DFT results

Compound, Symmetry, Case, Functional, Remark, Surface energy [J m-2]
rhombohedral MgSc2O (11-20), R3m, 4.8 Å slab, HSE06, doubtful: it includes the strain energy of another functional's geometry, 1.16
monoclinic Ta3Nb8 (001), C2/m, 18.6 Å slab, rev-vdW-DF2, doubtful: it includes the strain energy of another functional's geometry, 2.80
monoclinic La3FeAu (010), C2/m, 5.7 Å slab, r²SCAN, -, 0.88
orthorhombic Ti5Cu (100), Cmmm, 8.0 Å slab, optB88-vdW, doubtful: it includes the strain energy of another functional's geometry, 1.85